First-principles data

hexagonal Mg3Sc3Au2 [P-62m] by MS-PBEl → average DOS within approximately ±0.2 eV of the Fermi level 0.784 states/eV per atom
orthorhombic TaRh2 [Cmcm], -3.6% biaxial strain in (010), no Poisson relaxation by HISS → average DOS within approximately ±0.2 eV of the Fermi level 0.421 states/eV per atom, energy difference ΔE with respect to the unstrained lattice 86.96 meV/atom, mean biaxial stress (tension positive) -28.38 GPa
trigonal Hf2C [P-31m], fixed Nb2C cell by SOGGA11 → average DOS within approximately ±0.2 eV of the Fermi level 0.843 states/eV per atom
tetragonal LaZrPd2 [P4/mmm] by DFT-PBEsol → average DOS within approximately ±0.2 eV of the Fermi level 1.044 states/eV per atom, polarization-averaged intraband plasma energy 5.090 eV, intraband plasma frequency ω_p (E ∥ ab) 5.446 eV, c-axis Drude plasma frequency 4.292 eV, direction-averaged resistivity scaling figure of merit (ρ_0λ) 9.343 10⁻¹⁶ Ω m², resistivity–mean free path product in the basal plane 8.497 10⁻¹⁶ Ω m²